Within r2SCAN+rVV10, Zr₂SiSe₆ [P2₁/c, no. 14] is found to have a formation energy of -1.21 eV per atom.

Mo₄Be₃ZnN₈ [R3m, no. 160] was studied in DFT-PBEsol, where its G equals 149 GPa and its elastic modulus (E) equals 380 GPa.

SnBe₂Ag₂S₅ [P2₁, no. 4] was studied in r2SCAN+rVV10, where its average volume per atom equals 19.4 Å³/atom.

Within DFT-r2SCAN, ordered Rb₀.₅Li₀.₅NO₃ [P2₁2₁2₁, no. 19] is found to have a net magnetic moment μ of 0.00 μ_B/atom.

Within DFT-r2SCAN, Ti₂ZrC [R3̄m, no. 166] is found to have a calculated E_g of 0.00 eV.

Within DFT-r2SCAN, Cu₅YO₄ [P2/c, no. 13] is found to have a formation energy of -1.29 eV per atom.

CrTiSi₂ [Pmn2₁, no. 31] was studied in DFT-r2SCAN, where its calculated density equals 4.67 g/cc, its formation energy ΔE_cp relative to the most competing phases equals 117 meV per atom, its cohesive energy E_c equals 4.80 eV per atom and its Fermi-level density of states equals 0.37 per eV per atom.

Sn2SiO4 [P2] was studied in r2SCAN+rVV10, where its calculated density equals 4.61 g/cc, its formation energy ΔE_cp relative to the most competing phases equals 177 meV per atom and its cohesive energy E_c equals 5.28 eV per atom.

A (0001) slab of Sb₂SeBr [R3̄m, no. 166] was studied in r2SCAN+D4, where its valence band maximum below the vacuum level equals 4.69 eV.

Mg2O [Fd-3m] was studied in DFT-r2SCAN, where its net magnetic moment μ equals 0.00 μ_B/atom.

Zr5Ge3 [P63/mcm] was studied in DFT-r2SCAN, where its formation energy equals -0.87 eV per atom.

ordered Cs₂SbI₀.₅BrCl₄.₅ [I4̄m2, no. 119] was studied in DFT-r2SCAN, where its B_0 equals 11 GPa.

Within DFT-r2SCAN, Re₂W₂ScC₄ [P3m1, no. 156] is found to have a net magnetic moment μ of 0.00 μ_B/atom.

Al₄Ir₃Mn₄ [I4mm, no. 107] was studied in DFT-r2SCAN (remark: the magnetic order is undecided), where its net magnetic moment μ equals 0.00 μ_B/atom.

FeLi₂O₃ [C2/m, no. 12] was studied in r2SCAN+U, where its B_0 equals 106 GPa.

iron orthotantalate [I4₁/a, no. 88] was studied in DFT-r2SCAN, where its formation energy equals -2.44 eV per atom.